Simulation summary

The (11-20) surface of TbMo6S8 [R-3] (ending in half a plane of S over half a plane of S and Mo) was studied in r2SCAN meta-GGA, where its γ_surf equals 0.57 J m⁻².
The (110) surface of rock-salt MgS [Fm-3m] (ending in MgS over MgS) was studied in r2SCAN meta-GGA, where its occupied surface-state energy referenced to the valence band top equals 0.46 eV, its depth of empty surface states below the conduction band minimum equals 0.62 eV and its scalar surface stress ½ Tr f (positive if tensile) equals 0.9 N/m.
A neutral missing phosphorus atom in rubidium neodymium tetraphosphate (RbNdP4O12) [C2/c] (Wyckoff site 8f, x = 0.22, y = 0.48, z = 0.44, P-rich chemical potential) was studied in r2SCAN meta-GGA, where its energy of formation equals 10.57 eV.
Within r2SCAN meta-GGA, a neutral missing oxygen atom in AgCuAl2O4 [P-6m2] (Wyckoff site 2g, x = 0, y = 0, z = 0.18, oxygen-rich environment) is found to have a formation energy before geometry optimization of 5.93 eV and a variation of the total magnetic moment of 0.0 μ_B.
Within r2SCAN with HSE06 band edges, an antimony atom occupying a silicon lattice site in C40 chromium disilicide [P6222] (remark: further charges may be stable) is found to have a no. of unpaired electrons for defect charge +1 of 0.00 and a no. of unpaired electrons for defect charge 0 of 1.
The (001) face of YMoN3 [C2/c] (outermost layer N, subsurface 2 N, from the bulk band edges) was studied in r2SCAN meta-GGA, where its ionization energy equals 6.11 eV.
Within HSE06 hybrid DFT, a random substitutional alloy of ScInGe2O7 [C2/m] is found to have a theoretical band gap of 4.73 eV.
A fluorine atom occupying a selenium lattice site in Ag2ZnSiSe4 [I-4] (at the defect's most favorable μ limit) was studied in r2SCAN with HSE06 band edges, where its midgap formation energy equals 1.30 eV.
The (110) face of LuBiO4 [C2/c] (outermost layer O, subsurface Bi, from the bulk band edges) was studied in r2SCAN meta-GGA, where its ionization energy equals 6.33 eV.
Within HSE06 hybrid DFT, a chlorine atom occupying an oxygen lattice site in Ca2Ge7O16 [P-4b2] (on the 8i (0.07, 0.86, 0.34) site) is found to have a trap level E_t − E_v (+1/−1) of 4.25 eV and a trap depth E_c − E_t (+1/−1) of 0.85 eV.
Within r2SCAN+rVV10 with HSE06 band edges, a vanadium atom occupying a zinc lattice site in Ba2ZnSb2 [Ibam] is found to have a ZPL position for hole capture by a center of charge 0 of 0.49 eV, a relaxation energy for hole capture in charge state 0 of 0.19 eV, an average vibrational quantum for hole capture by a center of charge 0 of 14 meV, a lower bound on the HR factor for hole capture at charge 0 of 13.4, a ΔE_b (classical, nonradiative hole capture, q = 0) of 0.12 eV and a peak emission energy E_em for hole capture at charge 0 (if radiative) of 0.30 eV.
The (10-10) face of Fe7C3 [P63mc] (outermost layer Fe, subsurface 2 Fe) was studied in r2SCAN meta-GGA, where its WF equals 4.07 eV.
A carbon atom occupying an oxygen lattice site in Te2O3F2 [P-1] (on the 2i (0.01, 0.87, 0.7) site) was studied in r2SCAN+rVV10 with HSE06 band edges (remark: further charges may be stable), where its PL band width W(300 K) for electron capture by the -1 state equals 0.69 eV.
Within r2SCAN+rVV10 with HSE06 band edges, interstitial Sb in zinc-blende GaSb [F-43m] is found to have a ZPL position for hole capture by a center of charge -1 of 0.71 eV, a relaxation energy for hole capture in charge state -1 of 0.10 eV, an average vibrational quantum for hole capture by a center of charge -1 of 19 meV, a lower bound on the HR factor for hole capture at charge -1 of 5.1, a ΔE_b (classical, nonradiative hole capture, q = -1) of 0.93 eV and a peak emission energy E_em for hole capture at charge -1 (if radiative) of 0.61 eV.
Within r2SCAN meta-GGA, a random alloy of BN0.923As0.077 [F-43m] is found to have a formation energy from the elements of -0.98 eV/atom.
A nitrogen atom occupying a selenium lattice site in Ge3TeSe2 [P3m1] (Wyckoff position 1b at (1/3, 2/3, 0.8), growth conditions that minimize the defect formation energy) was studied in r2SCAN+rVV10 with HSE06 band edges, where its midgap formation energy equals 1.81 eV.